Computed values

rev-vdW-DF2 gives the band of the wag of NH2 bonded to Hf and Si (mixed with the twist of NH2 bonded to Hf and Si; the higher in wavenumber of 2 such; one mode per cell) at the reacting site before the step N-HfCl(NH2)2* + NH3 → N-Hf(NH2)3* + HCl (earlier: HfCl4 binds at N-H and loses Cl as HCl, then NH3 replaces the grafted group's Cl with NH2, releasing HCl (twice)) on β-Si3N4(0001) covered with NH2 (6.0 nm⁻²) and NH (6.0 nm⁻²) (simulation cell of 1.5 nm²) (remark: such values missed their lab check in r2SCAN+rVV10) a harmonic wavenumber of 957 cm-1.